Simulation summary

crystal	system	functional	remark	stable charge state at the a-HfO2 VBM [e]	stable charge state with the Fermi level at the conduction band minimum of a-HfO2 [e]
an O vacancy with added 2 H near the interface of amorphous HfO2 on amorphous SiO2	5.5 Å into the amorphous SiO2 from interface 1	HISS	one site in one model; shallow levels aren't counted; the passivant doesn't stay bonded at the defect; its depth differs with its charge	4	0.00